Computed values

Compound	Symmetry	System	Method	Result
CsRbMgCrH₆	P3m1	AFM stacking of FM (101̄1) layers	r²SCAN+rVV10	largest spin moment on one atom 1.586 μB; energy relative to the ferromagnetic start -1.45 meV per Cr atom
V₂TiWS₈	Pmm2	-	r²SCAN+D3(BJ)	bulk modulus 53 GPa